Q: What does r2SCAN give for a neutral tantalum-on-tungsten antisite (TaW) in TaWSi₄ [Cmmm, #65] (36 atoms/cell)?
A: The mean radial displacement of the defect's first coordination shell (positive outward) is 0.020 angstrom and the maximum host-atom displacement is 0.024 angstrom.

Task: estimate the PBEsol result for a neutral missing niobium atom (VNb) in Na₂TaNbO₆ [R3̄, #148] (40 atoms/cell).
Answer: mean radial displacement of the defect's first coordination shell (positive outward) -0.031 angstrom and maximum host-atom displacement 0.327 angstrom

Q: What does r2SCAN give for a neutral missing gallium atom (VGa) in CsCl-type RuGa (32 atoms/cell)?
A: The mean radial displacement of the defect's first coordination shell (positive outward) is 0.003 angstrom and the maximum host-atom displacement is 0.053 angstrom.

Q: What does PBE give for a neutral missing germanium atom (VGe) in W₂MoGe₂Si₄ [Imm2, #44] (27 atoms/cell)?
A: The mean radial displacement of the defect's first coordination shell (positive outward) is -0.025 angstrom and the maximum host-atom displacement is 0.168 angstrom.

Task: estimate the PBEsol result for a neutral missing zinc atom (Va(Zn)) in VZn₃ [Pm3̄m, #221] (32 atoms/cell).
Answer: mean radial displacement of the defect's first coordination shell (positive outward) -0.028 angstrom and maximum host-atom displacement 0.055 angstrom

Q: What does LDA give for a neutral missing indium atom (VIn) in ordered Sc₀.₇₅In₀.₂₅N [Pmmm, #47] (32 atoms/cell)?
A: The mean radial displacement of the defect's first coordination shell (positive outward) is 0.070 angstrom and the maximum host-atom displacement is 0.110 angstrom.

Q: What does r2SCAN give for a neutral As-on-In antisite in In2AlPAs2 [Cm] (30-atom cell)?
A: The mean radial displacement of the defect's first coordination shell (positive outward) is -0.009 angstrom and the maximum host-atom displacement is 0.053 angstrom.

Q: What does PBE give for a neutral missing gallium atom (VGa) in A15 Mo₃Ga [Pm3̄n, #223] (32 atoms/cell)?
A: The mean radial displacement of the defect's first coordination shell (positive outward) is -0.053 angstrom and the maximum host-atom displacement is 0.053 angstrom.

Task: estimate the PBEsol result for a neutral missing palladium atom (VPd) in PdNi₂ [P3̄m1, #164] (27 atoms/cell).
Answer: mean radial displacement of the defect's first coordination shell (positive outward) -0.043 angstrom and maximum host-atom displacement 0.061 angstrom

Task: estimate the PBEsol result for a neutral gallium-on-arsenic antisite (GaAs) (next to 1 Ga and 3 In) in In₄Ga₃As₇ [P1, #1] (28 atoms/cell).
Answer: mean radial displacement of the defect's first coordination shell (positive outward) -0.028 angstrom and maximum host-atom displacement 0.137 angstrom

Task: estimate the PBEsol result for a neutral antimony-on-arsenic antisite (SbAs) in ordered GaSb₀.₅As₀.₅ [P4̄m2, #115] (32 atoms/cell).
Answer: mean radial displacement of the defect's first coordination shell (positive outward) 0.125 angstrom and maximum host-atom displacement 0.140 angstrom

Task: estimate the PBE result for a neutral missing silicon atom (VSi) (site 1 of 2) in ordered Ge₀.₂₅Si₀.₇₅O₂ [C2/m, #12] (36 atoms/cell).
Answer: mean radial displacement of the defect's first coordination shell (positive outward) 0.138 angstrom and maximum host-atom displacement 0.221 angstrom

Q: What does LDA give for a neutral missing chromium atom (VCr) (site 2 of 3) in Cr₂S₃ [R3̄, #148] (30 atoms/cell)?
A: The mean radial displacement of the defect's first coordination shell (positive outward) is -0.025 angstrom and the maximum host-atom displacement is 0.077 angstrom.

Task: estimate the PBEsol result for a neutral missing carbon atom (VC) in Ga₁₃C₂ [R3̄m, #166] (30 atoms/cell).
Answer: mean radial displacement of the defect's first coordination shell (positive outward) -0.259 angstrom and maximum host-atom displacement 0.269 angstrom

Q: What does PBE give for a neutral missing zirconium atom (VZr) in Zr₂AlN MAX phase (32 atoms/cell)?
A: The mean radial displacement of the defect's first coordination shell (positive outward) is 0.107 angstrom and the maximum host-atom displacement is 0.121 angstrom.

Task: estimate the r2SCAN result for a neutral missing chromium atom (VCr) in CrFeO₃ [R3̄, #148] (40 atoms/cell).
Answer: mean radial displacement of the defect's first coordination shell (positive outward) 0.166 angstrom and maximum host-atom displacement 0.212 angstrom